{"compound": "tetragonal Pd₁₂Sc₃Sb", "space_group": "P4/mmm, #123", "system": "neutral V_Sc center (site 1 of 2), 32-atom supercell, referenced to the pure elements", "method": "DFT (PBEsol)", "E_f [eV]": 5.32}
{"compound": "triclinic AlGaAsSb", "space_group": "P1, #1", "system": "neutral Sb_As center (site 2 of 3), 36-atom supercell, referenced to the pure elements", "method": "optB86b-vdW", "remark": "doubtful: it includes the strain energy of another functional's geometry", "E_f [eV]": 0.56}
{"compound": "Hf2ZrNbS8", "space_group": "Pm", "system": "neutral S vacancy (site 1 of 8), 24-atom cell, from the pure elements", "method": "rVV10", "E_f [eV]": 3.25}
{"compound": "monoclinic ordered In₀.₁₂₅Ga₀.₈₇₅As", "space_group": "Pm, #6", "system": "neutral In_Ga center (site 2 of 7), 32-atom supercell, referenced to the pure elements", "method": "DFT (PBEsol)", "E_f [eV]": 0.33}
{"compound": "hexagonal In₃Sc₁₀Sb₃", "space_group": "P6̄2m, #189", "system": "neutral V_In center, 32-atom supercell, referenced to the pure elements", "method": "r2SCAN+SOC", "E_f [eV]": 2.79}
{"compound": "Hf3Ti2Pt3", "space_group": "P63/mcm", "system": "neutral Pt vacancy, 32-atom cell, from the pure elements", "method": "r2SCAN meta-GGA", "E_f [eV]": 4.78}
{"compound": "rhombohedral TaCa₃O₆", "space_group": "R3̄, #148", "system": "neutral Ca_Ta center (site 2 of 2), 40-atom supercell, referenced to the pure elements", "method": "BEEF-vdW", "remark": "doubtful: it includes the strain energy of another functional's geometry", "E_f [eV]": 9.45}
{"compound": "tetragonal VAuAg₂S₄", "space_group": "I4̄2m, #121", "system": "neutral antisite vanadium on the gold sublattice, 32-atom supercell, referenced to the pure elements", "method": "DFT (PBEsol)", "E_f [eV]": -0.92}